Calculated properties

We ran DFT (PBE) on the (100) surface of Cu₂O₃Sr in Pmmn, No. 59 (t_film = 8.0 Å) and found that its mean distance to the nearest neighbour is 1.990 Å, its distance between the film's outermost nuclei is 6.226 Å and its shortest distance between two atoms is 1.869 Å.

We ran HSE06@PBE on a (11-20) thin film of caesium hexafluorobismuthate (CsBiF₆) (approx. thickness 8 Å, Br instead of the outermost F) and found that its ionization potential is 8.7 eV.

We ran HSE06@PBE on the (100) surface of ORbTl in P4/nmm, No. 129 (t_film = 7.6 Å) and found that its electron affinity is 2.8 eV.

We ran DFT (PBEsol) on a Mg-for-Na substitution in Suzuki-type Cl₈MnNa₆ (16.7% Mg doping) (remark: doubtful: the moment doesn't fit the electron count, so bands are partly filled on this k-mesh) and found that its net spin moment of the cell is 4.469 μB and its largest spin moment on one atom is 4.493 μB.

We ran r2SCAN meta-GGA on the (101) surface of CuAl2-type iron distannide (t_film = 6.1 Å) (remark: not the ground state) and found that its calculated band gap is 0.0 eV.

When a 2D sheet of Hf₂Se₆Zr in C2/m, No. 12 (number of layers: 2) is calculated with HSE06@PBE, the calculated band gap is 1.1 eV.

We ran DFT (PBE) on a F-for-O substitution in rutile iridium(IV) oxide (1 of 16 replaced) (remark: doubtful: the average over energy may be far from the value at the Fermi level itself, and can even change the other way) and found that its density of states within about 0.4 eV of the Fermi level is 0.486 states/eV per atom.

When Li2BaMgP2O8 in P-3 is calculated with DFT (PBEsol) (remark: doubtful), the hole mass (harmonic mean over directions) is 3.024 m_e.

When the (100) surface of NiRuSi₂ in P2₁, No. 4 (t_film = 4.6 Å) is calculated with DFT (PBEsol), the work function is 4.6 eV.

When a neutral Na vacancy in nitratine (NaNO3) in R-3c (40-atom cell) is calculated with DFT (PBEsol), the mean outward shift of the defect site's first shell of neighbours is 0.095 Å and the largest shift of a host atom is 0.130 Å.

When As₇B₅PSc₃ in Pm, No. 6 is calculated with DFT (PBEsol), the formation energy is -0.2 eV per atom.

When the (100) surface of GePt₂Si in Pmn2₁, No. 31 (t_film = 7.2 Å) is calculated with DFT-LDA, the density of states within about 0.2 eV of the Fermi level is 0.393 states/eV per atom.

We ran PBE+D3(BJ) on CdS₂SeZn₂ in P3m1, No. 156 (remark: doubtful: it includes the strain energy of another functional's geometry) and found that its formation energy is -0.7 eV per atom.

We ran DFT (PBEsol) on the (10-10) surface of cinnabar CdTe in P3121 (13.1 Å film) and found that its electron affinity is 4.0 eV. In the lab, CdTe (zinc blende, F-43m) shows an electron affinity of 4.3 eV.

We ran DFT-LDA on the (100) surface of PtSi₂Ti in Pmn2₁, No. 31 (t_film = 5.4 Å) and found that its work function is 4.7 eV.

We ran r²SCAN+D3(BJ) on WMoTe4 in P21/m and found that its density of states within about 0.4 eV of the Fermi level is 0.260 states/eV per atom.